DFT results

FeTeS (Pmn21), (100) surface, 9.0 Å film by MACE-MPA-0 (machine-learned potential) -> specific surface energy 0.54 J/m^2
NbP (niobium phosphide) (#109), (110)-oriented surface, film 7.1 angstroms in thickness by MACE-MPA-0 (machine-learned potential) -> specific surface energy 1.86 J/m^2